Compound & Space group & Case & Method & Remark & Result \\
\hline
amorphous multicomponent oxide with In, Ga and Zn cations in a mole ratio of 1:1:2 & - & O atom (bonded to 1 In and 2 Zn; 3.49 Å from the defect) at interstitial H (charge +1; as a hydroxyl; nearest metals In at 2.5 Å, Zn at 2.5 Å, In at 2.7 Å, In at 2.7 Å and Zn at 2.7 Å) & r2SCAN & not checked against measurements; a learned potential made the glass; without the cell's charged background, about 0.2 eV higher per unit of positive charge; with the core hole its sign may differ & initial-state O 1s binding-energy shift (relative to its element's mean in the defect-free film) -0.01 eV; initial-state O 1s binding-energy shift (relative to the same atom without the defect) 0.15 eV \\
rhodium silicide (Rh$_2$Si) & Pnma & single-crystalline, (001) top surface, I ∥ [010], specularity parameter p = 0 at all surfaces & r2SCAN + a Boltzmann size-effect model & not checked against measurements; its bulk resistivity comes from a calculation that missed its lab check & square-wire resistivity at 295 K (5 nm wide) 98.6 μΩ cm; square-wire resistivity at 295 K (10 nm wide) 80.2 μΩ cm; square-wire resistivity at 295 K (20 nm wide) 71.4 μΩ cm \\
corundum (Al$_2$O$_3$) & - & nearest-neighbor V$_{\mathrm{Al}}$–Mg$_{\mathrm{Al}}$ pair, charge -1, spin 1/2, about C1 symmetry, nucleus: O with 3 Al at 1.82 to 1.94 Å and 1 Mg at 1.94 Å, 2.69 Å from the atom with the most spin & r2SCAN on HSE06 geometries & the ground state is unsure; in a test radical the isotropic part was over 25% off the all-electron value & isotropic ¹⁷O hyperfine coupling a -4.04 MHz; axial ¹⁷O hyperfine coupling b (A∥ = a + 2b) -4.16 MHz \\
a-Si$_3$N$_4$ with 4.3 NH$_2$/nm² and 4.3 NH/nm² & - & inhibitor layer of butyltrihydroxysilane (bound by Si(nBu)(OH)3 + NH2* → SiC4H11O3* + NH3), supercell area of 1.16 nm² & ωB97M-V//r2SCAN+rVV10 & r2SCAN+rVV10 missed its lab check on layers' densities and losses; one patch of a glass that a learned potential made; the slab has a lower form & saturation coverage (until sites run out or further molecules gain over 0.5 eV less than the first) 3.4 molecules per nm² \\
gas-phase dissociative ionization e⁻ + Zn(OH)(dmap) → Zn(OH)⁺ + dmap + 2 e⁻ & - & dmap: 1-dimethylamino-2-propoxo & PBE0-D3(BJ)//ωB97X-D3(BJ) & not checked against measurements & thermochemical threshold energy at 0 K 12.70 eV \\
amorphous SiO$_2$ on (010) β-Ga$_2$O$_3$ & - & Ga atom (bonded to 4 O at 1.83 to 1.87 Å; 5.4 Å into the β-Ga2O3 from the interface) in a stack & HSE06 ΔSCF & atoms' shifts narrowly missed their lab check; one small model of the interface & core-level Ga 2p binding-energy shift (relative to the mean line inside the β-Ga2O3) -0.09 eV \\
diffusion of the B interstitial or interstitialcy in bulk diamond-cubic Si & - & with charge 0 & r2SCAN & not checked against measurements & migration barrier 0.27 eV \\
short-circuited W(110)/HfO$_2$(001)/W(110) capacitor with a monoclinic (P21/c) film & - & 8 cation planes thick, clamped to the polar phase's lattice, twofold axis a along the polar phase's long axis, bcc W strained to fit the film, abrupt single-domain model & LDA on r2SCAN+rVV10 geometries & not checked against measurements & out-of-plane electric field in the film (magnitude) 0.1 MV/cm \\
a-SiO$_2$ with OH coverage of 4.1 nm⁻² & - & surface O atom (bonded to Si, and to Zr of the adsorbate; 0.4 Å below the adsorbate-free surface's top heavy atom) beside reacted Zr(NEtMe)4 (turned into C12H34N4Zr (with H2 from the slab, on O)), surface coverage 0.69 nm⁻² & r2SCAN+rVV10 & one small patch, and a learned potential made the glass; the surface is metastable, as it has a lower form; other products may be lower & bond length O-Si 1.60 Å; bond length O-Zr (to the adsorbate) 1.98 Å \\
dissociation of adsorbed Ti(NH$_2$)I$_2$ into adsorbed Ti(NH)I$_2$ and H on the N/Ti-terminated TiN(100) surface & - & - & harmonic transition-state theory on optB88-vdW//rev-vdW-DF2 & the same calculation in rev-vdW-DF2 missed its lab check on barriers & log10 of the forward rate constant in s⁻¹ (200 °C) 3.4; log10 of the forward rate constant in s⁻¹ (300 °C) 5.0; log10 of the forward rate constant in s⁻¹ (400 °C) 6.2; log10 of the backward rate constant in s⁻¹ (300 °C, per site at unit coverages) 6.2 \\
Si(NH$_2$)$_2$F-NHSiH$_3$ + HF reaction in water (Si–N bond breaking, silicon nitride cluster model) & - & 1 M etchant, 6 more waters treated explicitly, associative channel & r2SCAN-D4/SMD//B3LYP-D4 & this method missed its lab check; the change with temperature is unreliable; probably overstates the barrier, as another protonated group would leave first; ωB97M-V's Si-N barriers are far below those from measured etch rates & log10 of the Eyring rate per bond in s⁻¹ (80 °C, 1 mol/L of etchant) 4.8 \\
indium gallium zinc oxide (InGaZnO$_4$) & P2/m & nearest-neighbor V$_{\mathrm{Ga}}$–Sn$_{\mathrm{Ga}}$ pair, no cation disorder, lowest-energy defect geometry at each charge & HSE06 & not checked against measurements & change in formation energy at a hydrostatic volume change of -1.5% (charge -2, Fermi level at the valence band top) 174 meV; change in formation energy at a hydrostatic volume change of +1.5% (charge -2, Fermi level at the valence band top) -202 meV; change in formation energy at -2% biaxial strain in the (001) plane (charge -2, Fermi level at the valence band top) 487 meV; change in formation energy at +2% biaxial strain in the (001) plane (charge -2, Fermi level at the valence band top) -531 meV; change in formation energy at -1% strain under uniaxial stress along [100] (charge -2, Fermi level at the valence band top) 41 meV; change in formation energy at +1% strain under uniaxial stress along [100] (charge -2, Fermi level at the valence band top) -47 meV \\